Computed values

r²SCAN, for the best-conducting or the mean polarisation gives MgPd$_8$ (space group I4/mmm) an energy of the lowest plasmon for the best-conducting or the mean polarisation of 7.45 eV.

r²SCAN, for the best-conducting or the mean polarisation gives Hf$_2$Sn (space group P6$_3$/mmc) (remark: above a zero of ε1 at 1.98 eV that is too damped to count) an energy of the lowest plasmon for the best-conducting or the mean polarisation of 16.55 eV.

r²SCAN, for the best-conducting or the mean polarisation gives ZrTa2N4 (space group Cmcm) (remark: above a zero of ε1 at 2.25 eV that is too damped to count) an energy of the lowest plasmon for the best-conducting or the mean polarisation of 15.90 eV.

r²SCAN+rVV10, for the best-conducting or the mean polarisation predicts that Sc3P2 (space group Pnma) (remark: above a zero of ε1 at 0.50 eV that is too damped to count) has an energy of the lowest plasmon for the best-conducting or the mean polarisation of 17.06 eV.

r²SCAN, for the best-conducting or the mean polarisation predicts that Li$_2$Sr$_2$Mg$_{15}$ (space group R-3m) has an energy of the lowest plasmon for the best-conducting or the mean polarisation of 10.04 eV.

r²SCAN, for the best-conducting or the mean polarisation predicts that LiNb$_{10}$O$_{18}$ (space group P2$_1$/c) (remark: above a zero of ε1 at 0.61 eV that is too damped to count) has an energy of the lowest plasmon for the best-conducting or the mean polarisation of 13.87 eV.

r²SCAN+D4, for the best-conducting or the mean polarisation gives Sc$_4$Ir$_3$ (space group R-3m) (remark: above a zero of ε1 at 0.77 eV that is too damped to count) an energy of the lowest plasmon for the best-conducting or the mean polarisation of 12.10 eV.

r²SCAN, for the best-conducting or the mean polarisation predicts that Zr9Re4P (space group P63/mmc) (remark: above a zero of ε1 at 0.56 eV that is too damped to count) has an energy of the lowest plasmon for the best-conducting or the mean polarisation of 19.37 eV.

r²SCAN+rVV10, for the best-conducting or the mean polarisation gives ScHfSb (space group P4/nmm) (wavelength: 775, thickness: 10) (remark: above a zero of ε1 at 1.26 eV that is too damped to count) an energy of the lowest plasmon for the best-conducting or the mean polarisation of 16.93 eV.

r²SCAN, for the best-conducting or the mean polarisation predicts that V$_2$BC (space group Cmcm) (remark: above a zero of ε1 at 1.04 eV that is too damped to count) has an energy of the lowest plasmon for the best-conducting or the mean polarisation of 12.01 eV.

r²SCAN, for the best-conducting or the mean polarisation predicts that Sc3ZrO (space group P4/mmm) (remark: above a zero of ε1 at 1.00 eV that is too damped to count) has an energy of the lowest plasmon for the best-conducting or the mean polarisation of 7.73 eV.

r²SCAN, for the best-conducting or the mean polarisation gives CsNb$_4$O$_6$ (space group P4/mmm) (remark: above a zero of ε1 at 0.86 eV that is too damped to count) an energy of the lowest plasmon for the best-conducting or the mean polarisation of 11.92 eV.

r²SCAN+rVV10, for the best-conducting or the mean polarisation gives Sc$_3$Ga$_4$ (space group Immm) (remark: above a zero of ε1 at 2.63 eV that is too damped to count) an energy of the lowest plasmon for the best-conducting or the mean polarisation of 14.81 eV.

PBEsol, for the best-conducting or the mean polarisation gives Ca3GeN (space group Pm-3m) (wavelength: 633, thickness: 10) (remark: above a zero of ε1 at 0.58 eV that is too damped to count) an energy of the lowest plasmon for the best-conducting or the mean polarisation of 6.78 eV.

PBEsol, for the best-conducting or the mean polarisation predicts that ScNiBC (space group P4/nmm) (wavelength: 633, thickness: 10) (remark: above a zero of ε1 at 0.47 eV that is too damped to count) has an energy of the lowest plasmon for the best-conducting or the mean polarisation of 11.90 eV.

PBEsol, for the best-conducting or the mean polarisation gives ZrTiC (space group Imma) (wavelength: 633, thickness: 10) (remark: above a zero of ε1 at 0.30 eV that is too damped to count) an energy of the lowest plasmon for the best-conducting or the mean polarisation of 16.24 eV.

r²SCAN, for the best-conducting or the mean polarisation predicts that DyMgPd (space group P-62m) (remark: above a zero of ε1 at 3.20 eV that is too damped to count) has an energy of the lowest plasmon for the best-conducting or the mean polarisation of 11.83 eV.

r²SCAN, for the best-conducting or the mean polarisation predicts that SrCu$_2$Sb$_2$ (space group I4/mmm) (remark: above a zero of ε1 at 0.65 eV that is too damped to count) has an energy of the lowest plasmon for the best-conducting or the mean polarisation of 13.49 eV.

r²SCAN+rVV10, for the best-conducting or the mean polarisation gives Ba$_{10}$Ge$_7$O$_3$ (space group P-6m2) (remark: above a zero of ε1 at 0.59 eV that is too damped to count) an energy of the lowest plasmon for the best-conducting or the mean polarisation of 9.04 eV.

r²SCAN, for the best-conducting or the mean polarisation predicts that Sc$_2$ZrCd (space group P4/mmm) (remark: above a zero of ε1 at 2.98 eV that is too damped to count) has an energy of the lowest plasmon for the best-conducting or the mean polarisation of 13.47 eV.

r²SCAN, for the best-conducting or the mean polarisation gives La3SiN (space group Pnma) (remark: above a zero of ε1 at 1.07 eV that is too damped to count) an energy of the lowest plasmon for the best-conducting or the mean polarisation of 12.03 eV.

r²SCAN, for the best-conducting or the mean polarisation gives La$_2$ZnBi$_4$ (space group P-4m2) (remark: above a zero of ε1 at 1.43 eV that is too damped to count) an energy of the lowest plasmon for the best-conducting or the mean polarisation of 12.98 eV.

r²SCAN, for the best-conducting or the mean polarisation predicts that Ti$_3$C$_2$Sb (space group P6$_3$/mmc) (remark: above a zero of ε1 at 2.20 eV that is too damped to count) has an energy of the lowest plasmon for the best-conducting or the mean polarisation of 19.68 eV.

r²SCAN, for the best-conducting or the mean polarisation gives Nb3Mo2Ru (space group P-3m1) (remark: above a zero of ε1 at 1.01 eV that is too damped to count) an energy of the lowest plasmon for the best-conducting or the mean polarisation of 10.83 eV.